Simulation summary

PBEsol + Boltzmann transport run on CsCl-type RhAl(110) surface with an annealed, randomly deposited H coverage of 8.0 nm⁻², ensemble average over 2 supercells, each 100 Å² in surface area (remark: the same calculation in r2SCAN missed its lab check on pure metals; a wider cell would probably scatter more) finished: fraction of drift momentum lost in surface scattering, 1 - p (0 if specular) = 0.400, surface-scattering contribution to the resistivity–thickness product per surface, thick-film limit, averaged over current directions = 11.09 μΩ cm nm, surface-scattering contribution to the resistivity–thickness product per surface, thick-film limit, current along [001] = 13.73 μΩ cm nm, surface-scattering contribution to the resistivity–thickness product per surface, thick-film limit, current along [11̄0] = 8.43 μΩ cm nm
r2SCAN + Boltzmann transport run on fcc Ir(100) with a N coverage of 7.6 atoms/nm², randomly deposited and annealed, ensemble average over 2 supercells, each 118 Å² in surface area (remark: this method missed its lab check) finished: fraction of drift momentum lost in surface scattering, 1 - p (0 if specular) = 0.867, dρ/d(1/t) per surface in the thick-film limit = 6.43 μΩ cm nm
PBEsol + Boltzmann transport run on SiO₂/Ru(0001) interface with hcp Ru and a thin melt-quenched SiO₂ layer, layer coverage 38 nm⁻², mean over 2 configurations, surface supercell area 101 Å² (remark: the same calculation in r2SCAN missed its lab check; a learned potential made the layer) finished: fraction of drift momentum lost in surface scattering, 1 - p (0 if specular) = 0.491, dρ/d(1/t) per surface in the thick-film limit = 3.53 μΩ cm nm
PBEsol + Boltzmann transport run on smooth, clean B20-CoSi(201) surface, Si-terminated, terminated with the top layer 0.37 Å above the next ((Si)) layer, (1×1) surface cell (remark: the same calculation in r2SCAN missed its lab check on pure metals; leaves out conduction by topological surface states; a lower electronic state was found but not used) finished: fraction of drift momentum lost in surface scattering, 1 - p (0 if specular) = 0.305, surface-scattering contribution to the resistivity–thickness product per surface, thick-film limit, averaged over current directions = 55.94 μΩ cm nm, surface-scattering contribution to the resistivity–thickness product per surface, thick-film limit, current along [010] = 31.50 μΩ cm nm, surface-scattering contribution to the resistivity–thickness product per surface, thick-film limit, current along [102̄] = 79.92 μΩ cm nm, fraction of drift momentum lost in electron scattering, 1 - p, before relaxation (0 if specular) = 0.285, (ρ − ρ_bulk)·d per surface of a thick film in the fully diffuse limit = 183.22 μΩ cm nm
PBEsol + Boltzmann transport run on CsCl-type RuAl(110) roughened by 0.75 monolayer of its own atoms on random lattice sites, mean of 2 samples, 101 Å² surface cell (remark: the same calculation in r2SCAN missed its lab check on pure metals) finished: fraction of drift momentum lost in surface scattering, 1 - p (0 if specular) = 0.806, surface-scattering contribution to the resistivity–thickness product per surface, thick-film limit, averaged over current directions = 8.76 μΩ cm nm, surface-scattering contribution to the resistivity–thickness product per surface, thick-film limit, current along [001] = 5.13 μΩ cm nm, surface-scattering contribution to the resistivity–thickness product per surface, thick-film limit, current along [11̄0] = 12.40 μΩ cm nm
LAK + Boltzmann transport run on hcp Ru(10-10) roughened by a half-monolayer strip of its own atoms between two straight steps, cut with its top layer 0.78 Å above the next, steps about 12.8 Å apart, 69 Å² surface cell (remark: the same calculation in r2SCAN missed its lab check) finished: fraction of drift momentum lost in surface scattering, 1 - p (0 if specular) = 0.560, surface-scattering contribution to the resistivity–thickness product per surface, thick-film limit, averaged over current directions = 3.78 μΩ cm nm, surface-scattering resistivity × thickness per surface of a thick film, for transport along the steps in the [12̄10] direction = 3.61 μΩ cm nm, size-effect resistivity increase × thickness for one surface (thick film, J ∥ [0001], J ⊥ steps) = 3.95 μΩ cm nm
LAK + Boltzmann transport run on L12 Al3Li(111) roughened by a half-monolayer strip of its own atoms between two straight steps, step-step distance approx. 14.7 Å, in-plane cell area 166 Å² (remark: the same calculation in r2SCAN missed its lab check on pure metals) finished: fraction of drift momentum lost in surface scattering, 1 - p (0 if specular) = 0.765, surface-scattering contribution to the resistivity–thickness product per surface, thick-film limit, averaged over current directions = 11.28 μΩ cm nm, surface-scattering resistivity × thickness per surface of a thick film, for transport along the steps in the [101̄] direction = 10.59 μΩ cm nm, size-effect resistivity increase × thickness for one surface (thick film, J ∥ [12̄1], J ⊥ steps) = 11.96 μΩ cm nm
r2SCAN + Boltzmann transport run on fcc Cu(100) under a thin melt-quenched SiO2 layer deposited with about 4 extra O atoms per nm², layer of 42 atoms per nm², mean of 2 samples, 102 Å² surface cell (remark: this method missed its lab check; a learned potential made the layer) finished: fraction of drift momentum lost in surface scattering, 1 - p (0 if specular) = 0.475, dρ/d(1/t) per surface in the thick-film limit = 5.42 μΩ cm nm